Simulation summary

crystal & symmetry & method & real permittivity ε′ at 633 nm & imaginary part of the dielectric constant at a wavelength of 633 nm \\
\hline
Y2MgAu4In & #123 & r2SCAN meta-GGA & -13 & 10 \\
MgZr2Pd3 & #123 & r2SCAN meta-GGA & -7.0 & 9.6 \\